First-principles data

Task: estimate the r2SCAN on r2SCAN+rVV10 geometries result for a free-standing (-111) film of 6 cation layers cut from monoclinic (P21/c) ZrO2 (bare, doped with 1 Ca for Zr and 1 O vacancy per 44 Å² cell, dopants in the second cation layer) (remark: the same calculation in r2SCAN+rVV10 missed its lab check; includes a move of the O vacancy to the surface).
Answer: segregation energy of Ca from the film's middle, negative if favorable -0.935 eV per Ca